| crystal | symmetry | system | method | remark | result | observed |
|---|---|---|---|---|---|---|
| W<sub>2</sub>MoCrN<sub>4</sub> | Cm, no. 8 | C<sub>N</sub> center (next to 3 Cr and 3 W), substituted fraction x = 1/12 | PBEsol | - | average DOS within approximately ±0.4 eV of the Fermi level 0.571 states/eV per atom; spin polarization near E<sub>F</sub> 7.82 %; largest local spin magnetic moment μ<sub>spin</sub> 0.659 Bohr magnetons | - |
| Fe<sub>2</sub>Co<sub>3</sub>Al | P4/mmm, no. 123 | - | PBE | - | V/N 12 Å³ per atom | - |
| ThPt2Si2 | P4/nmm | (100) surface, 6.4 Å film | LDA | - | workfunction 4.4 eV | - |
| NaZnP | P4/nmm, no. 129 | Zn<sub>Na</sub><sup>0</sup> center, calculated in a cell of 24 atoms | PBEsol | - | average outward relaxation of the first-neighbor shell around the defect -0.031 Å; largest host-atom relaxation distance 0.041 Å | - |
| In<sub>2</sub>GaP<sub>3</sub> | I-4m2, no. 119 | - | PBEsol | - | E<sub>form</sub> -0.2 eV atom⁻¹ | - |
| wurtzite AlAs | P63mc | (10-10) surface, 13.9 Å film | PBE | - | electron affinity χ 3.8 eV | AlAs (zincblende, F-43m): electron affinity = 3.5 eV (298 K) |
| Ga<sub>3</sub>AlAs<sub>2</sub>Sb<sub>2</sub> (11-20) | P3m1, no. 156 | 10.5 Å slab | PBE | - | avg. NN distance r<sub>NN</sub> 2.520 Å; film thickness (nucleus to nucleus) 9.237 Å; separation of the closest pair of atoms 2.437 Å | - |
| Bi<sub>2</sub>O<sub>2</sub>Te (101) | I4/mmm, no. 139 | 7.6 Å slab | PBEsol | - | ionization energy 4.2 eV | - |
| ZrPtS2Se2 | Pm | sheet, 2 layers | r²SCAN+D3(BJ) | - | avg. NN distance r<sub>NN</sub> 2.468 Å; distance between the outermost atomic planes 9.178 Å; mean interlayer d-spacing 5.976 Å | - |
| SiO<sub>2</sub> | - | film with its surfaces parallel to the (100) planes, thickness ~8 Å, Se replacing the outermost O atoms | r2SCAN | doubtful | average DOS within approximately ±0.2 eV of the Fermi level 0.082 states/eV per atom | - |
| PbSnS<sub>2</sub> (10-10) | R-3m, no. 166 | 3.6 Å slab | PBE | - | electron affinity χ 3.8 eV | - |
| CoNiSi<sub>4</sub> | Pmmn, no. 59 | - | MACE-MPA-0 (machine-learned potential) | - | V/N 13 Å³ per atom | - |